DFT-r2SCAN predicts that RbAgMg2F6 (space group P4/mmm) has a me* in the ab plane of 0.61 m0 and an effective mass of electrons along the crystallographic c axis of 0.88 m0.
DFT-r2SCAN gives monoclinic Ba2Mg2As2O (space group C2/m) a me*[010] of 0.23 m0, a me* at 25° from [101] of 0.58 m0 and a me* at 5° from [10−1] of 0.67 m0.
r²SCAN+rVV10 gives C14H12F12I2N2 (space group P-1) a me* at 11° from [101] of 9.2 m0 and a me* at 31° from [10−1] of 12 m0.
r²SCAN+rVV10 predicts that monoclinic CsI2 (space group C2/m) has a [10−1]-direction electron mass of 0.17 m0, a me* at 3° from [101] of 39 m0 and a me*[010] of 48 m0.
r²SCAN+rVV10 predicts that orthorhombic PtIn10S10 (space group Pbam) has an effective mass of electrons along the crystallographic c axis of 0.082 m0, a me*[010] of 0.31 m0 and an electron effective mass me* along the a direction of 0.44 m0.
DFT-r2SCAN gives trigonal RbNaSeO3 (space group P-3m1) a me* in the ab plane of 1.2 m0 and an effective mass of electrons along the crystallographic c axis of 1.4 m0.
DFT-r2SCAN gives monoclinic KGdW (space group C2/c) an electron m* at 4° relative to the a–b plane normal of 1.3 m0, a me* at 4° from a of 6.2 m0 and a me*[010] of 24 m0.
DFT-r2SCAN gives Ca3MnN3 (space group Cmcm) an effective mass of electrons along the crystallographic c axis of 0.73 m0, an electron effective mass me* along the a direction of 1.0 m0 and a me*[010] of 3.4 m0.
DFT-r2SCAN gives Lu2Ti4O11 (space group C2/c) an effective mass mn* for electrons 2° away from the c axis of 2.3 m0, a me*[010] of 12 m0 and an effective electron mass at 2° to the a* axis of 21 m0.
r²SCAN+rVV10 predicts that triclinic C24H24MnN6O10 (space group P-1) has a me* at 9° from [011] of 1.6 m0, a me* at 5° from [01−1] of 3.8 m0 and an effective electron mass at 6° to the a* axis of 12 m0.
DFT-r2SCAN gives monoclinic K2Zn(SO4)2·6H2O (space group P2_1/c) an electron m* at 3° relative to the a–b plane normal of 0.52 m0 and a me* perpendicular to that axis of 0.54 m0.
DFT-r2SCAN predicts that monoclinic HfSnF6 (space group C2/m) has a me*[010] of 0.85 m0, an effective mass of electrons along the crystallographic c axis of 0.88 m0 and an effective electron mass along a* of 1.1 m0.
r²SCAN+rVV10 gives rhombohedral Tl3Sc3PaS8 (space group R-3m) a me* in the ab plane of 1.6 m0 and an effective mass of electrons along the crystallographic c axis of 1.4 m0.
DFT-r2SCAN gives monoclinic TRHSe (space group C2/c) a me*[010] of 0.57 m0, an effective mass mn* for electrons 20° away from the c axis of 0.59 m0 and a me* at 5° from [101] of 0.60 m0.
DFT-r2SCAN gives monoclinic Ca2(OH)2IBr (space group Cm) an effective electron mass at 12° to the a* axis of 0.36 m0, a me*[010] of 0.37 m0 and an effective mass mn* for electrons 12° away from the c axis of 0.38 m0.
r²SCAN+rVV10 predicts that trigonal Nb3SeIBr3Cl3 (space group P3m1) has a me* in the ab plane of 7.0 m0 and an effective mass of electrons along the crystallographic c axis of 1.8 m0.
DFT-r2SCAN gives orthorhombic KInMo2O8 (space group Pnma) a me*[010] of 1.6 m0, an effective mass of electrons along the crystallographic c axis of 17 m0 and an electron effective mass me* along the a direction of 20 m0.
r²SCAN+rVV10 gives hexagonal zirconium(IV) selenide (space group P-6m2) a me* in the ab plane of 1.6 m0.
r²SCAN+rVV10 gives monoclinic NH4BAsO4F (space group Cc) a me*[010] of 0.60 m0, a me* at 9° from [10−1] of 0.66 m0 and an effective electron mass at 29° to the a* axis of 0.69 m0.
DFT-r2SCAN gives monoclinic La3O3(AsO4) (space group C2/m) an effective mass of electrons along the crystallographic c axis of 0.67 m0, a me*[010] of 0.68 m0 and an effective electron mass along a* of 0.69 m0.
DFT-r2SCAN predicts that monoclinic La2MoO6 (space group P2_1/c) has a me*[010] of 2.0 m0, an effective electron mass at 5° to the a* axis of 2.0 m0 and an effective mass mn* for electrons 5° away from the c axis of 4.7 m0.
r²SCAN+rVV10 gives WMo3Te4Se4 (space group P3m1) a me* in the ab plane of 0.47 m0.
DFT-r2SCAN gives monoclinic RbK(O2)2 (space group C2/m) a [10−1]-direction electron mass of 0.95 m0, a [101]-direction electron mass of 2.3 m0 and a me*[010] of 4.3 m0.
DFT-r2SCAN gives Th3PuN6 (space group P-1) a me* at 4° from [1−10] of 48 m0.